Simulation summary

| compound | symmetry | case | theory | remark | r²SCAN co-adsorption energy of adjacent H2 fragments [eV] |
|---|---|---|---|---|---|
| (001)-oriented ordered TiGe0.5Si1.5 surface | Amm2 | - | r2SCAN | on the Si side of (001), next to Si and Ti | 0.42 |
| (10-11)-oriented InRh12Sb10Se13 surface | P3 | - | r2SCAN | on the InSbSe4 side of (10−11), next to In and Rh | -0.67 |
| (130)-oriented Sc4TeS2 surface | Cmcm | - | r2SCAN | on (130), next to Sc | -2.02 |
| (321)-oriented Li4MgO3 surface | Ibca | - | r2SCAN | on (321), next to Mg and O | -0.08 |
| (100)-oriented Sc8InS4 surface | I4/m | - | r2SCAN | on (100), next to Sc | -1.76 |
| Ca16Bi12Sc15NbS20 | R3m | (01-18) surface | r2SCAN | on the Ca6Bi4Sc5S10 side of (01−18), next to Ca and Nb | -0.05 |
| (0001)-oriented Hg4Hf5N4 surface | R-3m | - | r2SCAN | on (0001), next to Hg | 1.45 |
| Ir2BiSb5 | C2/m | (110) surface | r2SCAN | on the BiSb2 side of (110), next to Ir | -0.61 |
| (110)-oriented Sc4Ir3Hg2 surface | I4/mmm | - | r2SCAN | on (110), nearest to Ir | -2.19 |
| (001)-oriented NiCu4Ge surface | P2_1/m | - | r2SCAN | on (001), next to Cu and Ni | -0.76 |
| YMg7 | Cmcm | (001) surface | r2SCAN | on (001), next to Mg and Y | -1.29 |
| (11-20)-oriented CaLaPTe surface | R3m | - | r2SCAN | on (11−20), next to Ca, La and P | -0.57 |
| anduoite (RuAs2) | - | (101) facet | r2SCAN | on (101), next to As and Ru | -0.39 |
| (001)-oriented RbRa27In24OSe19 surface | Cm | - | r2SCAN | on the Ra2Se side of (001), next to O and Ra | -0.34 |
| MnRh2Ga2Al2 | R-3m | (01-15) surface | r2SCAN | on (01−15), next to Mn and Rh | -0.61 |
| (01-12)-oriented La6GaTe5 surface | P-3m1 | - | r2SCAN | on the second side of (01−12), next to La | -1.89 |
| (110)-oriented MgRuAl2 surface | Fm-3m | - | r2SCAN | on (110), next to Ru | -0.57 |
| (11-20)-oriented BaCdOTe surface | R3m | - | r2SCAN | on (11−20), next to Cd and O | -0.55 |
| NiCu11Ge4 | P21/m | (010) surface | r2SCAN | on (010), next to Cu and Ni | -0.97 |
| Ga37As34 | P3m1 | (10-10) surface | r2SCAN | on the Ga6As5 side of (10−10), next to Ga | -0.55 |
| (100)-oriented ordered GaSb0.75As0.25 surface | P-43m | - | r2SCAN | on (100), next to Ga | -0.52 |
| (10-10)-oriented LiRhCdSn surface | P6_3mc | - | r2SCAN | on (10−10), next to Rh | -1.01 |
| (010)-oriented Pr3Tb3Al2Br6 surface | Fmmm | - | r2SCAN | on the PrTb3Al2Br2 side of (010), nearest to Al | -0.75 |
| La2MnO4 | P42/ncm | (100) surface | r2SCAN | on (100), next to La, Mn and O | -0.65 |
| MgNi2Si2 | P-3m1 | (11-20) surface | r2SCAN | on (11−20), next to Mg and Ni | -0.36 |
| (101)-oriented Li3Rh4AgCd4Sn4 surface | P-42m | - | r2SCAN | on the LiRh3Cd2Sn2 side of (101), next to Rh | -0.47 |
| (0001)-oriented Mg6Hg2Ti4O7 surface | P-3m1 | - | r2SCAN | on (0001), next to Hg and Ti | 0.02 |
| (010)-oriented La2NiHfO6 surface | P2_1/c | - | r2SCAN | on (010), next to La, Ni and O | -0.75 |
| (0001)-oriented Ni2Cu2Zn3Sn surface | P6_3/mmc | - | r2SCAN | on (0001), next to Ni and Zn | -0.23 |
| (001)-oriented La6RuI10 surface | P-1 | - | r2SCAN | on (001), next to La and Ru | -1.30 |
| (100)-oriented Mg9Ni4Cu5Sb9 surface | I-4m2 | - | r2SCAN | on (100), next to Ni | -0.42 |
| (111)-oriented Mg8Ni7ZnBi8 surface | F-43m | - | r2SCAN | on the Mg side of (111), next to Mg and Ni | -0.75 |